PBEsol run on ordered ZnTe0.25Se0.75 (P-43m) finished: bulk modulus K = 61 GPa
PET-OMAD-S (machine-learned potential) run on Be2ZnCd3SSe5 (P3m1) finished: bulk modulus K = 60 GPa
MACE-MPA-0+D3(BJ) (machine-learned potential) run on In4PAs2Sb (P3m1) finished: bulk modulus K = 56 GPa
PET-OMat-S+D3(BJ) (machine-learned potential) run on MgAlSe2I (P2/m) finished: bulk modulus K = 36 GPa